{"formula": "orthorhombic GaTiF7", "sg": "#74", "xc": "r2SCAN", "net magnetic moment [μB/atom]": 0.0}
{"formula": "hexagonal PtAg", "sg": "#187", "case": "face: (0 0 1)", "xc": "PBEsol", "share of the equilibrium shape on {001} [%]": 22}
{"formula": "monoclinic Cu3Mg2SbO6(13-1) surface", "sg": "#12", "xc": "r2SCAN", "surface energy [J/m2]": 1.0}
{"formula": "cubic KBiTe2", "sg": "#227", "xc": "r2SCAN+rVV10", "theoretical band gap [eV]": 1.6}